## SnGeSi2O8 (space group P2), substitutional iron impurity at the tin site, 1 out of 4
r²SCAN+rVV10 results
total spin magnetic moment of the cell: 4 μB
largest on-site spin moment: 3.092 μB

## monoclinic NaSbS2 (space group C2/c), (001) surface, 14.2 Å film
PBEsol+D3 results
remark: doubtful: it includes the strain energy of another functional's geometry
specific surface energy: 0.44 J m⁻²

## SrZnSi (space group P6_3/mmc), substitutional germanium impurity at the silicon site, 1 out of 8
HSE results
density of states within about 0.4 eV of the Fermi energy: 0.158 states/eV per atom

## Mg4SiGeSe8 (space group F-43m)
GGA-PBEsol results
E_f: -0.75 eV/atom

## Sr5CaZn4 (space group P4/mmm), (110) facet, thickness t = 8.2 Å
r²SCAN+D3(BJ)-ATM results
calculated band gap: 0.00 eV

## Ag3Cu2Al3 (space group R3m), (11-20) facet, thickness t = 7.1 Å
r²SCAN results
calculated band gap: 0.00 eV

## ScTe3, two-dimensional crystal
r²SCAN+SOC results
density of states within about 0.4 eV of the Fermi energy: 0.259 states/eV per atom

## CaAu8Al4 (space group C2/m), In substituting for Al, 1 in 8
AM05 results
density of states within about 0.4 eV of the Fermi energy: 0.326 states/eV per atom